Computed values

Within DFT-PBEsol, rhombohedral Sc₄IrCuAl₂ (space group R-3m, #166) (-0.5% isotropic strain within the (0001) plane) is found to have a density of electronic states g(E) within roughly 0.2 eV on either side of the Fermi level of 0.608 states/eV per atom.
Within DFT (LDA), Al3V2As3 (space group R32) (remark: doubtful: it includes the strain energy of another functional's geometry) is found to have a formation energy of -0.06 eV/atom.
Within DFT-r2SCAN, Cd4TeSeS2 (space group Cm) is found to have a formation energy of -0.70 eV/atom.
monoclinic WMoS₂Se₂ (space group Cm, #8) (under +2.4% shear between [010] and [001]) was studied in PBE+D3(BJ) (remark: without LO-TO splitting), where its ω_max(Γ) equals 429 1/cm.